Simulation summary

| Compound | Case | Method | Remark | ΔBE(In 3d) relative to the In mean in the defect-free film [eV] |
|---|---|---|---|---|
| amorphous InGaZnO4 (a-InGaZnO4) | In atom (with a share of the trapped electrons; neighbours O at 2.08, 2.10 and 2.11 Å; nearest metal In at 2.95 Å; 6.15 Å from the defect) at an O vacancy holding one H (charge -1; as H on metal; the missing O was bonded to 3 In; nearest metals In at 1.9 Å, In at 2.0 Å, In at 2.2 Å, Zn at 3.0 Å and In at 3.1 Å) | r2SCAN ΔSCF | not checked against measurements; a learned potential made the glass; it may ionize in a larger cell; metals trap two of the electrons, and in HSE06 such forms are almost never as stable as charge +1; without the cell's charged background, about 0.2 eV higher per unit of positive charge | -0.46 |